Simulation summary

* Ga10SbP7As2 [Pm]: PET-MAD-S 1.6 (machine-learned potential) incompressibility 71 GPa
* MgCdZn6O8 [Cm]: MACE-MPA-0 (machine-learned potential) incompressibility 117 GPa
* WMoB4 [R3m]: PET-MAD-S 1.6 (machine-learned potential) incompressibility 255 GPa
* Y2Re4Si2BC [C2/m]: MACE-MPA-0 (machine-learned potential) incompressibility 177 GPa
* In3GaSb4 [P-43m]: LDA incompressibility 49 GPa
* In4Se3S [Cm]: MACE-MPA-0+D3(BJ) (machine-learned potential) incompressibility 28 GPa
* Cd2Hg2MgZnTe6 [C2]: MACE-MPA-0 (machine-learned potential) incompressibility 36 GPa
* HfZrGeSiO8 [I-4]: PBE incompressibility 215 GPa
* Ag3Sb [Pm-3m]: PBE incompressibility 80 GPa
* Mg2CdZnO4 [Amm2]: MACE-MPA-0 (machine-learned potential) incompressibility 94 GPa
* MnBiRu2O6 [R3]: CHGNet 0.3.0 (machine-learned potential) (remark: doubtful: it relaxed to a cell whose proportions differ from the given one's by over 8%) incompressibility 131 GPa
* Pb4TeS3 [Pm-3m]: PET-OMAD-S (machine-learned potential) incompressibility 50 GPa
* Al4In2As5P [Cm]: PBE incompressibility 63 GPa
* InGaSe2 [P6_3mc]: PBE+D3(BJ) incompressibility 29 GPa
* Hf4NbC3N2 [Imm2]: PET-OMAD-S (machine-learned potential) incompressibility 249 GPa
* La2Ni4Si3Ge [Amm2]: PET-OMat-S (machine-learned potential) incompressibility 113 GPa